DFT results

1. BaZn<sub>2</sub>Cl<sub>6</sub> (P2, #3): r2SCAN+rVV10 density 3.28 g/cm³, E<sub>compound</sub> − E<sub>competing</sub> phases 33 meV/atom, atomisation energy per atom 3.42 eV/atom
2. LaFe<sub>2</sub>P<sub>2</sub> (I4/mmm, #139): r2SCAN density 6.14 g/cm³, E<sub>compound</sub> − E<sub>competing</sub> phases 7 meV/atom, atomisation energy per atom 4.92 eV/atom, DOS at the Fermi level 0.43 per eV per atom
3. LaBr (R-3m, #166): r2SCAN+rVV10 density 6.43 g/cm³, atomisation energy per atom 4.41 eV/atom, DOS at the Fermi level 0.509 per eV per atom
4. β-LiSn (I4<sub>1</sub>/amd, #141): r2SCAN density 4.93 g/cm³, E<sub>compound</sub> − E<sub>competing</sub> phases -20 meV/atom, atomisation energy per atom 2.75 eV/atom, DOS at the Fermi level 0.24 per eV per atom
5. Li<sub>7</sub>Be<sub>4</sub>Si<sub>3</sub>B (P-43m, #215): r2SCAN density 1.74 g/cm³, atomisation energy per atom 3.09 eV/atom, DOS at the Fermi level 0.208 per eV per atom
6. Ag<sub>2</sub>SiF<sub>6</sub> (Fm-3m, #225): vdW-DF-cx density 5.25 g/cm³, E<sub>compound</sub> − E<sub>competing</sub> phases 9 meV/atom
7. half-Heusler HfPtGe: r2SCAN density 12.82 g/cm³, E<sub>compound</sub> − E<sub>competing</sub> phases -243 meV/atom, atomisation energy per atom 6.38 eV/atom
8. KTlBi<sub>2</sub>S<sub>4</sub> (P2/m, #10): r2SCAN+rVV10 density 6.12 g/cm³, E<sub>compound</sub> − E<sub>competing</sub> phases -1 meV/atom, atomisation energy per atom 3.31 eV/atom
9. Rb<sub>2</sub>SnBr<sub>6</sub> (P-3m1, #164): r2SCAN+rVV10 density 4.28 g/cm³, E<sub>compound</sub> − E<sub>competing</sub> phases 35 meV/atom, atomisation energy per atom 2.92 eV/atom
10. NaMnSb (Cmcm): r2SCAN+rVV10 density 4.63 g/cm³, E<sub>compound</sub> − E<sub>competing</sub> phases 67 meV/atom, atomisation energy per atom 2.89 eV/atom [experiment: NaMnSb (Cu2Sb type, P4/nmm): density 4.39 g/cm³ (measured density)]
11. K3Sb2I7Br2 (C2): r2SCAN density 3.85 g/cm³, E<sub>compound</sub> − E<sub>competing</sub> phases 73 meV/atom, atomisation energy per atom 2.33 eV/atom
12. ZrPdCuBi (F-43m): r2SCAN density 10.40 g/cm³, E<sub>compound</sub> − E<sub>competing</sub> phases 298 meV/atom, atomisation energy per atom 4.17 eV/atom, DOS at the Fermi level 0.43 per eV per atom
13. Li2Cd3SnSb4 (P4/mmm): r2SCAN density 6.49 g/cm³, E<sub>compound</sub> − E<sub>competing</sub> phases 298 meV/atom, atomisation energy per atom 2.01 eV/atom, DOS at the Fermi level 0.40 per eV per atom
14. Yb3AuIn3Ge2 (P-62m): r2SCAN density 9.75 g/cm³, E<sub>compound</sub> − E<sub>competing</sub> phases -30 meV/atom, atomisation energy per atom 3.43 eV/atom, DOS at the Fermi level 0.39 per eV per atom
15. TcAgP<sub>4</sub> (C2/m, #12): r2SCAN density 5.32 g/cm³, E<sub>compound</sub> − E<sub>competing</sub> phases 159 meV/atom, atomisation energy per atom 4.03 eV/atom
16. Zn2GeSe4 (I-42m): r2SCAN+rVV10 density 5.14 g/cm³, E<sub>compound</sub> − E<sub>competing</sub> phases 4 meV/atom, atomisation energy per atom 3.20 eV/atom
17. SrNiCo<sub>2</sub>O<sub>6</sub> (C2/m, #12): r2SCAN+U density 5.05 g/cm³
18. K2PtCl6-type Tl<sub>2</sub>ZrCl<sub>6</sub>: vdW-DF-cx density 4.84 g/cm³, E<sub>compound</sub> − E<sub>competing</sub> phases -76 meV/atom [experiment: density 4.65 g/cm³]
19. Li<sub>4</sub>Al<sub>3</sub>Si<sub>3</sub>O<sub>12</sub>Cl (P-43n, #218): r2SCAN+rVV10 density 2.36 g/cm³, E<sub>compound</sub> − E<sub>competing</sub> phases 12 meV/atom, atomisation energy per atom 5.92 eV/atom
20. YbB2C2 (Pbcn): r2SCAN density 6.63 g/cm³, E<sub>compound</sub> − E<sub>competing</sub> phases 108 meV/atom, atomisation energy per atom 6.33 eV/atom
21. Na<sub>5</sub>NTe (P4/mmm, #123): r2SCAN density 2.15 g/cm³, E<sub>compound</sub> − E<sub>competing</sub> phases 204 meV/atom, atomisation energy per atom 2.09 eV/atom, DOS at the Fermi level 0.03 per eV per atom
22. HfTiOs<sub>2</sub> (P4/mmm, #123): r2SCAN density 15.89 g/cm³, E<sub>compound</sub> − E<sub>competing</sub> phases 32 meV/atom, atomisation energy per atom 7.58 eV/atom, DOS at the Fermi level 0.14 per eV per atom
23. Ba<sub>5</sub>H<sub>2</sub>O<sub>2</sub>I<sub>4</sub> (Ama2, #40): r2SCAN+rVV10 density 5.05 g/cm³, E<sub>compound</sub> − E<sub>competing</sub> phases 28 meV/atom, atomisation energy per atom 4.18 eV/atom
24. TiTaB (Cmcm, #63): r2SCAN density 10.11 g/cm³, E<sub>compound</sub> − E<sub>competing</sub> phases 73 meV/atom, atomisation energy per atom 6.82 eV/atom, DOS at the Fermi level 0.91 per eV per atom
25. NaTaO<sub>3</sub> (R3c, #161): r2SCAN density 7.07 g/cm³, atomisation energy per atom 6.41 eV/atom [experiment: NaTaO3 (Pnma): density 7.127 g/cm³ (single crystal)]
26. SrRh<sub>4</sub>P<sub>3</sub> (P4/mmm, #123): r2SCAN density 7.37 g/cm³, DOS at the Fermi level 0.32 per eV per atom
27. KCdSb (P4/nmm, #129): r2SCAN density 4.70 g/cm³, E<sub>compound</sub> − E<sub>competing</sub> phases -78 meV/atom, atomisation energy per atom 2.02 eV/atom
28. KPt<sub>4</sub>Ge (P-6m2, #187): HSE06+D3 density 13.75 g/cm³, E<sub>compound</sub> − E<sub>competing</sub> phases 120 meV/atom
29. RbB<sub>2</sub>F<sub>7</sub> (Imm2, #44): r2SCAN+rVV10 density 2.47 g/cm³, E<sub>compound</sub> − E<sub>competing</sub> phases 38 meV/atom, atomisation energy per atom 5.10 eV/atom
30. YCd<sub>2</sub>Sn (P4/mmm, #123): r2SCAN density 7.55 g/cm³, E<sub>compound</sub> − E<sub>competing</sub> phases -9 meV/atom, atomisation energy per atom 2.84 eV/atom, DOS at the Fermi level 0.30 per eV per atom
31. AgCd(NO2)3 (R3): r2SCAN density 4.02 g/cm³, E<sub>compound</sub> − E<sub>competing</sub> phases 160 meV/atom, atomisation energy per atom 3.53 eV/atom
32. CsSn<sub>5</sub> (P6/mmm, #191): r2SCAN+rVV10 density 6.09 g/cm³, E<sub>compound</sub> − E<sub>competing</sub> phases 120 meV/atom, atomisation energy per atom 3.12 eV/atom, DOS at the Fermi level 0.47 per eV per atom